An ordered monolayer of the thiol C6H5F9S (R-SH → RS* + ½ H2, R = 1H,1H,2H,2H-perfluorohexyl) on bare (111)-oriented copper surface (2.6 molecules/nm², 1 per cell) was studied in BEEF-vdW on rev-vdW-DF2 geometries (remark: not checked against measurements), where its substrate work function before coating equals 4.99 eV.